Calculated properties

Calculations on hexagonal C(0001) on top of tetragonal SnO<sub>2</sub>(100) with r2SCAN+rVV10 with HSE06 band edges (remark: this method failed a lab check: a barrier's change between two metals on one substrate) yield a Schottky barrier to the conduction band of -0.266 eV and a Schottky barrier to the valence band of 3.12 eV.

With r2SCAN+rVV10 with HSE06 band edges, we obtain for Fm-3m NaI(110) on F-43m GaAs(110) a valence band step from GaAs to NaI of -1.43 eV and a conduction band step from GaAs to NaI of 1.73 eV.

With r2SCAN+rVV10 with HSE06 band edges, we obtain for Fm-3m BaF2(111) on P4/nmm WO3(001) a valence band step from WO<sub>3</sub> to BaF<sub>2</sub> of -0.287 eV and a conduction band step from WO<sub>3</sub> to BaF<sub>2</sub> of 6.88 eV.

Calculations on the (201) face of B2 Co1 Ho1 Ni2 (Cmmm, No. 65) (no spin) with DFT (LDA) yield a surface energy σ of 2.4 J/m².

With DFT (r2SCAN), we obtain for NaSi2N3 (P31) a shear modulus of 96 GPa and an E of 244 GPa.

Calculations on cubic Fe<sub>4</sub>N(111) on corundum-type Mg<sub>4</sub>Nb<sub>2</sub>O<sub>9</sub>(0001) with r2SCAN+rVV10 yield a shortest nearest-neighbor distance across the interface of 2.03 Å and a dipole-induced potential shift at the interface of 1.96 eV.

Calculations on Al2 Ni2 Sc1 Ta1 (Cmc2<sub>1</sub>, No. 36) with DFT (r2SCAN) yield a density of 7.58 g/cm³, a signed distance to the hull of all other phases (positive above) of 101 meV atom⁻¹, a cohesive energy of 5.22 eV per atom and a DOS(E<sub>F</sub>) of 0.72 per eV per atom.

With r2SCAN+rVV10, we obtain for rhombohedral PdCoO<sub>2</sub>(01-12) on cubic BAs(110) (remark: this method failed a lab check: work of separation) an interfacial work of separation of 1.49 J/m².